DFT results

glassy InGaZnO$_4$, O atom (bonded to 2 In, 1 Ga and 1 Zn; 2.55 Å from the defect) at interstitial H (charge +1; as a hydroxyl; nearest metals Zn at 2.2 Å, In at 2.6 Å, Ga at 2.7 Å, In at 2.8 Å and Ga at 2.9 Å) / DFT-r2SCAN (remark: not checked against measurements; a learned potential made the glass; without the cell's charged background, about 0.2 eV higher per unit of positive charge; with the core hole its sign may differ) / initial-state O 1s binding energy relative to the average for oxygen in the defect-free film: 0.17 eV / initial-state O 1s core-level binding energy shift relative to the same atom in the defect-free structure: -0.20 eV